Task: estimate the r²SCAN result for Ga2Ge2O7 (C2/m).
Answer: percent change of axes for 1 percent of volume (a) 0.13, percent change of axes for 1 percent of volume (b) 0.51 and percent change of axes for 1 percent of volume (c) 0.34

Task: estimate the r2SCAN+rVV10 result for monoclinic AsSi.
Answer: percent change of axes for 1 percent of volume (a) 0.70, percent change of axes for 1 percent of volume (b) 0.06 and percent change of axes for 1 percent of volume (c) 0.48

Q: What does r²SCAN give for Ca6MnN5 (P63/mcm, hexagonal)?
A: The percent change of axes for 1 percent of volume (a) is 0.33 and the percent change of axes for 1 percent of volume (c) is 0.34.

Task: estimate the r²SCAN result for CaO4Sr (C2, monoclinic).
Answer: percent change of axes for 1 percent of volume (a) 0.16, percent change of axes for 1 percent of volume (b) 0.47 and percent change of axes for 1 percent of volume (c) 0.26

Q: What does r²SCAN give for Sn2Y (Cmcm, orthorhombic)?
A: The percent change of axes for 1 percent of volume (a) is 0.25, the percent change of axes for 1 percent of volume (b) is 0.53 and the percent change of axes for 1 percent of volume (c) is 0.22.

Task: estimate the r²SCAN result for Ag2CdGeS4 (Pna21, orthorhombic).
Answer: percent change of axes for 1 percent of volume (a) 0.30, percent change of axes for 1 percent of volume (b) 0.43 and percent change of axes for 1 percent of volume (c) 0.27

Q: What does r²SCAN give for C3Nb2Ti2 (C2/m, monoclinic)?
A: The percent change of axes for 1 percent of volume (a) is 0.37, the percent change of axes for 1 percent of volume (b) is 0.34 and the percent change of axes for 1 percent of volume (c) is 0.32.

Q: What does r2SCAN+rVV10 give for SrLaAuSe2S (Cmcm)?
A: The percent change of axes for 1 percent of volume (a) is 0.28, the percent change of axes for 1 percent of volume (b) is 0.40 and the percent change of axes for 1 percent of volume (c) is 0.32.

Q: What does r²SCAN give for Li2TaNbO6 (P4mm)?
A: The percent change of axes for 1 percent of volume (a) is 0.22 and the percent change of axes for 1 percent of volume (c) is 0.55.

Q: What does r²SCAN give for Y3Cu4Si4 (Immm)?
A: The percent change of axes for 1 percent of volume (a) is 0.31, the percent change of axes for 1 percent of volume (b) is 0.35 and the percent change of axes for 1 percent of volume (c) is 0.34.

Task: estimate the r2SCAN+rVV10 result for MgGaAlTe4 (I-4).
Answer: percent change of axes for 1 percent of volume (a) 0.38 and percent change of axes for 1 percent of volume (c) 0.23

Task: estimate the r2SCAN+rVV10 result for I2OTa (C2/m, monoclinic).
Answer: percent change of axes for 1 percent of volume (a) 0.81, percent change of axes for 1 percent of volume (b) 0.06 and percent change of axes for 1 percent of volume (c) 0.12

Task: estimate the r²SCAN result for BaAl4Sb2O12 (I4/m).
Answer: percent change of axes for 1 percent of volume (a) 0.38 and percent change of axes for 1 percent of volume (c) 0.23

Task: estimate the r²SCAN result for LiNdSn (P63mc).
Answer: percent change of axes for 1 percent of volume (a) 0.31 and percent change of axes for 1 percent of volume (c) 0.38

Q: What does r²SCAN give for Fe2Ge2Y (I4/mmm, tetragonal)?
A: The percent change of axes for 1 percent of volume (a) is 0.33 and the percent change of axes for 1 percent of volume (c) is 0.34.

Task: estimate the r²SCAN result for LaCuGa3 (I4mm).
Answer: percent change of axes for 1 percent of volume (a) 0.36 and percent change of axes for 1 percent of volume (c) 0.29

Q: What does r²SCAN give for Bi2IO4Pr (P4/mmm, tetragonal)?
A: The percent change of axes for 1 percent of volume (a) is 0.18 and the percent change of axes for 1 percent of volume (c) is 0.64.

Q: What does r2SCAN+rVV10 give for Bi3AsTe3S3 (R3m)?
A: The percent change of axes for 1 percent of volume (a) is 0.14 and the percent change of axes for 1 percent of volume (c) is 0.71.

Task: estimate the r²SCAN result for delafossite CuO2Rh.
Answer: percent change of axes for 1 percent of volume (a) 0.47 and percent change of axes for 1 percent of volume (c) 0.06

Q: What does r2SCAN+rVV10 give for InSSb (C2/m, monoclinic)?
A: The percent change of axes for 1 percent of volume (a) is 0.39, the percent change of axes for 1 percent of volume (b) is 0.11 and the percent change of axes for 1 percent of volume (c) is 0.41.

Task: estimate the r2SCAN+U result for MnO3S (R-3, rhombohedral).
Answer: percent change of axes for 1 percent of volume (a) 0.33 and percent change of axes for 1 percent of volume (c) 0.33

Task: estimate the r²SCAN result for ZrAl3-type MnPd3.
Answer: percent change of axes for 1 percent of volume (a) 0.32 and percent change of axes for 1 percent of volume (c) 0.36

Q: What does r²SCAN give for Fe2Ge3Mn3 (P63/mcm, hexagonal)?
A: The percent change of axes for 1 percent of volume (a) is 0.33 and the percent change of axes for 1 percent of volume (c) is 0.34.

Q: What does r2SCAN+rVV10 give for CdMgTe2 (Pm, monoclinic)?
A: The percent change of axes for 1 percent of volume (a) is 0.46, the percent change of axes for 1 percent of volume (b) is 0.12 and the percent change of axes for 1 percent of volume (c) is 0.46.

Q: What does r²SCAN give for B27 BHf?
A: The percent change of axes for 1 percent of volume (a) is 0.31, the percent change of axes for 1 percent of volume (b) is 0.28 and the percent change of axes for 1 percent of volume (c) is 0.40.

Task: estimate the r²SCAN result for MnSn2 (I4/mcm, tetragonal).
Answer: percent change of axes for 1 percent of volume (a) 0.32 and percent change of axes for 1 percent of volume (c) 0.36

Task: estimate the r²SCAN result for SrMgPt (Pnma).
Answer: percent change of axes for 1 percent of volume (a) 0.31, percent change of axes for 1 percent of volume (b) 0.23 and percent change of axes for 1 percent of volume (c) 0.45

Q: What does r²SCAN give for Sc2S3 (C2/m)?
A: The percent change of axes for 1 percent of volume (a) is 0.32, the percent change of axes for 1 percent of volume (b) is 0.30 and the percent change of axes for 1 percent of volume (c) is 0.38.

Q: What does r2SCAN+rVV10 give for BeSb2Sn (I-42d, tetragonal)?
A: The percent change of axes for 1 percent of volume (a) is 0.33 and the percent change of axes for 1 percent of volume (c) is 0.34.

Task: estimate the r2SCAN+rVV10 result for NH4Gd(C2O4)2·H2O (P2/c, monoclinic).
Answer: percent change of axes for 1 percent of volume (a) 0.29, percent change of axes for 1 percent of volume (b) 0.31 and percent change of axes for 1 percent of volume (c) 0.42

Task: estimate the r²SCAN result for ilmenite-type GeMgO3.
Answer: percent change of axes for 1 percent of volume (a) 0.28 and percent change of axes for 1 percent of volume (c) 0.43

Q: What does r2SCAN+rVV10 give for CdHg2S2Se (Cmc21, orthorhombic)?
A: The percent change of axes for 1 percent of volume (a) is 0.35, the percent change of axes for 1 percent of volume (b) is 0.35 and the percent change of axes for 1 percent of volume (c) is 0.30.